Calculated properties

[PBE0-D3(BJ)//ωB97X-D3(BJ)] gas-phase dissociation CoCl2(OMe2) → CoCl2 + Me2O (remark: not checked against measurements): dissociation energy at 0 K = 0.85 eV
[scalar-relativistic r2SCAN] isolated system of one neutral silicon atom and one neutral zirconium atom, spin-polarized (unrestricted), lowest state found: expectation value of the total spin-squared operator S² at r = 0.5 Å = 2.01, expectation value of the total spin-squared operator S² at r = 0.6 Å = 2.01, expectation value of the total spin-squared operator S² at r = 0.7 Å = 2.01, expectation value of the total spin-squared operator S² at r = 0.8 Å = 2.01, expectation value of the total spin-squared operator S² at r = 0.9 Å = 2.02, expectation value of the total spin-squared operator S² at r = 1 Å = 2.02
[transition-state theory on r2SCAN+rVV10] bare Mo(110), MoO2Br2 adsorbed on a full inhibitor layer of (dimethylamino)trimethylsilane (bound by SiMe3(NMe2) → SiC5H14N* + ½ H2; 2.0 per nm²), 1.54 nm² cell, gas at 10 Pa (remark: not checked against measurements; the inhibitors move aside, over an unknown barrier; with estimated vibrations): base-10 logarithm of the equilibrium fractional coverage of the intact adsorbate at 400 °C, without reactions = 0.0
[r2SCAN] interstitial O in amorphous In-Ga-Zn-O with an In:Ga:Zn atomic ratio of 10:1:1, charge -2, as an oxide ion, with O bonded to Ga at 1.93 Å, In at 2.06 Å, In at 2.09 Å (remark: a learned potential made the glass): ω_max of the defect (harmonic, host fixed) = 631 cm^-1, QTAIM charge of that O atom = -1.33 e